Calculated properties

HSE06 on r2SCAN geometries predicts that 3.0×10²¹ cm⁻³ V-doped SiC (polytype 4H, P63mc, Si-site dopant fraction 6.25%) (periodic array of neutral dopants, site beside 4 C (quasi-cubic), at the undoped r2SCAN lattice, no spin-orbit coupling) (remark: not checked against measurements) has a calculated average energy of the second-lowest in-gap majority-spin V d state, referenced to the valence band maximum of 1.94 eV, a calculated bottom of the second-lowest majority-spin V d level in the gap (above the valence band edge) of 1.91 eV, a calculated top of the second-lowest majority-spin V d level in the gap (above the valence band edge) of 1.99 eV, an occupation of the second-lowest majority-spin V d level in the band gap of 0.0 % and a share on V of the second-lowest majority-spin V d level in the gap of 80 %.